Compound, Space group, Functional, Result
triclinic CsGaUO2(PO4)2, P-1, r2SCAN meta-GGA, "electrons per atom (filled shells, O 2p) 4.8; band centre from the valence band top (filled shells, O 2p) -2.62 eV"
tetragonal Y5Au4Ga, P4/mmm, r2SCAN meta-GGA, "electrons per atom (filled shells, Ga 4p) 2.4; band centre from the Fermi level (filled shells, Ga 4p) -2.03 eV"
tetragonal Ca2AgZn3Ge4, P-4m2, r2SCAN meta-GGA, "electrons per atom (filled shells, Ge 4p) 3.7; band centre from the Fermi level (filled shells, Ge 4p) -2.92 eV"
monoclinic CdSbO2Cl, P2_1/m, r2SCAN meta-GGA, "electrons per atom (filled shells, O 2p) 5.1; band centre from the valence band top (filled shells, O 2p) -3.23 eV; electrons per atom (filled shells, Cl 3p) 5.7; band centre from the valence band top (filled shells, Cl 3p) -2.58 eV"
trigonal TlPbFeF6, P3, r²SCAN+U, "electrons per atom (filled shells, Tl 6s) 1.9; band centre from the valence band top (filled shells, Tl 6s) -1.50 eV; electrons per atom (filled shells, Tl 6p) 0.4; band centre from the valence band top (filled shells, Tl 6p) -3.36 eV; electrons per atom (filled shells, Pb 6s) 1.9; band centre from the valence band top (filled shells, Pb 6s) -5.07 eV"
monoclinic Cs2SrCo3F12, C2/m, r²SCAN+U, "electrons per atom (filled shells, Cs 5p) 6.0; band centre from the valence band top (filled shells, Cs 5p) -6.76 eV; electrons per atom (filled shells, Co 3d) 6.8; band centre from the valence band top (filled shells, Co 3d) -4.90 eV; electrons per atom (filled shells, F 2p) 5.7; band centre from the valence band top (filled shells, F 2p) -4.02 eV"
monoclinic SrSn2F6, C2/c, r2SCAN meta-GGA, "electrons per atom (filled shells, Sn 5s) 1.6; band centre from the valence band top (filled shells, Sn 5s) -3.34 eV; electrons per atom (filled shells, Sn 5p) 0.9; band centre from the valence band top (filled shells, Sn 5p) -3.34 eV; electrons per atom (filled shells, F 2p) 5.7; band centre from the valence band top (filled shells, F 2p) -4.03 eV"
monoclinic C5H3ClN2O2, P2_1/c, r²SCAN+rVV10, "electrons per atom (filled shells, N 2p) 2.6; band centre from the valence band top (filled shells, N 2p) -4.69 eV; electrons per atom (filled shells, Cl 3p) 5.0; band centre from the valence band top (filled shells, Cl 3p) -2.55 eV"
orthorhombic IrAgGa4, Cmmm, r2SCAN meta-GGA, "electrons per atom (filled shells, Ga 4p) 2.1; band centre from the Fermi level (filled shells, Ga 4p) -3.89 eV"
orthorhombic Sr3CaPo4, Cmmm, r²SCAN+rVV10, "electrons per atom (filled shells, Po 6p) 5.4; band centre from the valence band top (filled shells, Po 6p) -1.47 eV"
Li2CaPbF8, I-4, r2SCAN meta-GGA, "electrons per atom (filled shells, Pb 6s) 0.8; band centre from the valence band top (filled shells, Pb 6s) -5.92 eV; electrons per atom (filled shells, Pb 6p) 0.7; band centre from the valence band top (filled shells, Pb 6p) -2.94 eV; electrons per atom (filled shells, F 2p) 5.7; band centre from the valence band top (filled shells, F 2p) -1.22 eV"
rhombohedral Sr4Ce3NpN8, R-3m, r2SCAN meta-GGA, "electrons per atom (filled shells, Np 5f) 3.8; band centre from the valence band top (filled shells, Np 5f) -0.82 eV; electrons per atom (filled shells, N 2p) 4.2; band centre from the valence band top (filled shells, N 2p) -2.18 eV"